| compound | symmetry | case | functional | remark | result |
|---|---|---|---|---|---|
| Si (silicon) | - | defect pair of substitutional gold and oxygen at an interstitial site, charge 0, spin 1/2, about Cs symmetry, nucleus: Si with 3 Si at 2.33 to 2.36 Å and 1 Au at 2.42 Å, with the most spin, mean of 2 alike | PBEsol on HSE06 geometries | - | spin-up minus spin-down electron count in the atom's Voronoi cell 0.143 electrons |
| monoclinic hafnium oxide | - | fluorine-on-oxygen substitution, charge 0, spin 1/2, on the O site with 3 Hf at a mean 2.08 Å, about C1 symmetry, nucleus: F with 3 Hf at 2.18 to 2.26 Å and 1 O at 2.48 Å, part of the defect, 2.21 Å from the atom with the most spin | r2SCAN on HSE06 geometries | - | spin-up minus spin-down electron count in the atom's Voronoi cell 0.009 electrons |
| 4H-silicon carbide | - | defect pair of nitrogen at an interstitial site and oxygen at an interstitial site, 4H polytype, charge 0, spin 1/2, about Cs symmetry, nucleus: Si with 1 O at 1.81 Å, 1 N at 1.83 Å and 3 C at 1.88 to 1.92 Å, 1.83 Å from the atom with the most spin | HSE06 | this charge is never the stable one | spin-up minus spin-down electron count in the atom's Voronoi cell 0.001 electrons; l = 0 projected spin population in the atom's PAW sphere -0.002 electrons; Np↑ − Np↓ in the atom's PAW sphere -0.007 electrons; d-orbital spin population in the atom's PAW sphere 0.007 electrons |
| β-silicon nitride | P63/m | hafnium-on-silicon substitution, charge -1, spin 1/2, about Cs symmetry, nucleus: Si with 4 N at 1.68 to 1.78 Å, 2.9 Å from the atom with the most spin, mean of 2 alike | PBEsol on HSE06 geometries | - | spin-up minus spin-down electron count in the atom's Voronoi cell 0.104 electrons |